Simulation summary

Compound, Symmetry, System, Functional, Remark, Magnetic moment [μB/atom]
Hf-Co-Cu compound Hf2CoCu, "P4/mmm, tetragonal", on the lattice of Ti2CoCu, DFT-PBE, -, 0.00
Co3Al2GeO8, "Imm2, orthorhombic", -2.25% uniaxial strain along [100], DFT-r2SCAN, -, 0.21
CuZnSn2O6 (copper zinc tin oxide), "R3, rhombohedral", -, DFT-PBE, -, 0.10
CoTi, Pm-3m, -, LAK, doubtful, 0.44
VO2 (vanadium oxide), "I4/mmm, tetragonal", -0.5% biaxial strain in the (100) plane, DFT-PBEsol, -, 0.32
VW2NbS8 (vanadium tungsten niobium sulfide), "Pmm2, orthorhombic", +1% uniaxial strain along [100], DFT-PBE, -, 0.12
CrNbCSi, R3m, -0.8% biaxial strain in the (0001) plane, DFT-r2SCAN, -, 0.50
Na2MnF6 (sodium manganese fluoride), "Fm-3m, cubic", -, DFT-HSE06, -, 0.33